Crystal  Symmetry  Theory  Result
Cu8H  P-3m1  DFT (r2SCAN)  intermediate-to-maximum principal plasma frequency ratio 1; flat-surface absorptance averaged over the solar spectrum 26 %; T_vis (daylight, 10 nm thick film) 31 %; Q_LSP (−ε′/ε″) at 633 nm 0.65; R(633 nm) 65 %; ΔR between polarizations at 633 nm 10 points
PtGe4  Ccce  DFT (r2SCAN)  intermediate-to-maximum principal plasma frequency ratio 0.86; flat-surface absorptance averaged over the solar spectrum 35 %; T_vis (daylight, 10 nm thick film) 12 %; Q_LSP (−ε′/ε″) at 633 nm 0.03; R(633 nm) 64 %; ΔR between polarizations at 633 nm 4 points
Ga9ON7  P3m1  DFT (r2SCAN)  intermediate-to-maximum principal plasma frequency ratio 1; flat-surface absorptance averaged over the solar spectrum 74 %; T_vis (daylight, 200 nm thick film) 2 %; Q_LSP (−ε′/ε″) at 555 nm 0.00; R(555 nm) 27 %; ΔR between polarizations at 555 nm 10 points
TaWSe  P4/nmm  DFT (r2SCAN)  intermediate-to-maximum principal plasma frequency ratio 1; flat-surface absorptance averaged over the solar spectrum 42 %; T_vis (daylight, 10 nm thick film) 28 %; Q_LSP (−ε′/ε″) at 633 nm 0.01; R(633 nm) 55 %; ΔR between polarizations at 633 nm 13 points
alpha-ThSi2-type lanthanum disilicide  -  DFT (r2SCAN)  intermediate-to-maximum principal plasma frequency ratio 1; flat-surface absorptance averaged over the solar spectrum 40 %; T_vis (daylight, 10 nm thick film) 28 %; Q_LSP (−ε′/ε″) at 633 nm 0.19; R(633 nm) 55 %; ΔR between polarizations at 633 nm 8 points
Th4CN3  Pm-3m  DFT (r2SCAN)  intermediate-to-maximum principal plasma frequency ratio 1; flat-surface absorptance averaged over the solar spectrum 45 %; T_vis (daylight, 10 nm thick film) 68 %; Q_LSP (−ε′/ε″) at 633 nm 0.37; R(633 nm) 40 %; ΔR between polarizations at 633 nm 0 points
Mg3In3Ge2  P63/mcm  DFT (r2SCAN)  intermediate-to-maximum principal plasma frequency ratio 0.64; flat-surface absorptance averaged over the solar spectrum 17 %; T_vis (daylight, 10 nm thick film) 12 %; Q_LSP (−ε′/ε″) at 532 nm 1.70; R(532 nm) 84 %; ΔR between polarizations at 532 nm 9 points
Nb5Te4  I4/m  DFT (r2SCAN)  intermediate-to-maximum principal plasma frequency ratio 0.79; flat-surface absorptance averaged over the solar spectrum 47 %; T_vis (daylight, 10 nm thick film) 27 %; Q_LSP (−ε′/ε″) at 633 nm 0.00; R(633 nm) 49 %; ΔR between polarizations at 633 nm 7 points
Ba10Au5Al  Fmm2  DFT (r2SCAN)  intermediate-to-maximum principal plasma frequency ratio 0.99; flat-surface absorptance averaged over the solar spectrum 41 %; T_vis (daylight, 200 nm thick film) 0.00 %; Q_LSP (−ε′/ε″) at 555 nm 0.73; R(555 nm) 56 %; ΔR between polarizations at 555 nm 3 points
KPt2Zn2  I4/mmm  DFT (r2SCAN)  intermediate-to-maximum principal plasma frequency ratio 0.63; flat-surface absorptance averaged over the solar spectrum 46 %; T_vis (daylight, 10 nm thick film) 32 %; Q_LSP (−ε′/ε″) at 633 nm 0.00; R(633 nm) 47 %; ΔR between polarizations at 633 nm 14 points
HgTe2  P-4m2  r2SCAN+rVV10  intermediate-to-maximum principal plasma frequency ratio 1; flat-surface absorptance averaged over the solar spectrum 35 %; T_vis (daylight, 10 nm thick film) 26 %; Q_LSP (−ε′/ε″) at 633 nm 0.47; R(633 nm) 62 %; ΔR between polarizations at 633 nm 23 points
α-thorium disilicide  -  DFT (r2SCAN)  intermediate-to-maximum principal plasma frequency ratio 0.84; flat-surface absorptance averaged over the solar spectrum 31 %; T_vis (daylight, 10 nm thick film) 28 %; Q_LSP (−ε′/ε″) at 633 nm 0.82; R(633 nm) 69 %; ΔR between polarizations at 633 nm 23 points